Simulation summary

Q: What does r²SCAN give for a neutral Rb vacancy in Rb-Sn-Bi compound RbSnBi (P63mc) (24-atom host supercell)?
A: The mean outward NN displacement Δr around the defect is -0.020 angstrom and the maximum host-atom displacement is 0.057 angstrom.

Q: What does r²SCAN give for a neutral Mg vacancy in Ba-Mg-Ag compound Ba2MgAg2 (P4/mbm) (30-atom host supercell)?
A: The mean outward NN displacement Δr around the defect is 0.261 angstrom and the maximum host-atom displacement is 0.275 angstrom.